Calculated properties

HCHO adsorbed on Rh(111) precovered with 1.9 (Cp) per nm², 1.57 nm² cell by r2SCAN+rVV10//rev-vdW-DF2 (remark: the same calculation in rev-vdW-DF2 missed its lab check on clean surfaces; the slab's lower magnetic state isn't used) => binding energy to the surface (negative if bound) -1.39 eV